DFT results

adsorbate-free β-Si<sub>3</sub>N<sub>4</sub>(10-10), surface N atom (bonded to 3 Si, and to Hf of the adsorbate; 0.3 Å above the adsorbate-free surface's top heavy atom) beside intact adsorbed Hf(NMe2)4, surface concentration Γ = 0.76 nm⁻² by HSE06 ΔSCF on r²SCAN+rVV10 geometries (remark: its lab check passed, but had no case like this; at best metastable, as a reacted form is lower; a bond of the surface opens) -> N 1s binding energy (referenced to the vacuum level of the adsorbate-free surface, calibrated to one measured line) 404.32 eV, ΔBE(N 1s) vs. the substrate peak 0.73 eV